DFT results

At the DD-RSH-CAM level, the point defect Fe(Al) in ordered In0.25Al0.75P in P-43m, cubic (atomically ordered alloy) (remark: this method missed its lab check on levels) shows a ZPL of the conduction-band-to-defect transition (initial charge state 0) of 1.47 eV, a Franck-Condon shift dFC for capture of an electron by a center of charge 0 of 0.17 eV, a mean phonon energy Eph for capture of an electron by the 0 charge state of 44 meV, a lower limit on the Huang–Rhys factor for electron capture by a center of charge 0 of 3.8, a configuration-coordinate crossing-point barrier for electron capture by the 0 charge state of 2.49 eV and a photoluminescence peak energy for radiative recombination of a conduction-band electron with the defect in charge state 0 of 1.30 eV.
According to r²SCAN with HSE06 band edges + a polaron self-interaction correction, the point defect K(Hf) in zircon-type hafnium(IV) silicate has a ZPL of the conduction-band-to-defect transition (initial charge state -2) of 5.30 eV, a Franck-Condon shift dFC for capture of an electron by a center of charge -2 of 1.33 eV, a mean phonon energy Eph for capture of an electron by the -2 charge state of 73 meV, a lower limit on the Huang–Rhys factor for electron capture by a center of charge -2 of 18.2, a configuration-coordinate crossing-point barrier for electron capture by the -2 charge state of 2.97 eV and a photoluminescence linewidth at 300 K for recombination of a conduction-band electron with the defect in charge state -2 of 0.78 eV.
At the DD-RSH-CAM level, interstitial C in wurtzite BeO in P63mc (remark: a lower state may be missing; this method missed its lab check on levels) shows a ZPL of the conduction-band-to-defect transition (initial charge state +1) of 6.22 eV, a Franck-Condon shift dFC for capture of an electron by a center of charge +1 of 1.55 eV, a mean phonon energy Eph for capture of an electron by the +1 charge state of 157 meV, a lower limit on the Huang–Rhys factor for electron capture by a center of charge +1 of 9.9, a configuration-coordinate crossing-point barrier for electron capture by the +1 charge state of 3.53 eV and a photoluminescence peak energy for radiative recombination of a conduction-band electron with the defect in charge state +1 of 4.68 eV.
At the DD-RSH-CAM level, Pd on Zr's site in ZrSiO4 in I41/amd shows a ZPL of the conduction-band-to-defect transition (initial charge state -1) of 4.86 eV, a Franck-Condon shift dFC for capture of an electron by a center of charge -1 of 1.47 eV, a mean phonon energy Eph for capture of an electron by the -1 charge state of 84 meV, a lower limit on the Huang–Rhys factor for electron capture by a center of charge -1 of 17.6, a configuration-coordinate crossing-point barrier for electron capture by the -1 charge state of 1.95 eV and a photoluminescence peak energy for radiative recombination of a conduction-band electron with the defect in charge state -1 of 3.39 eV.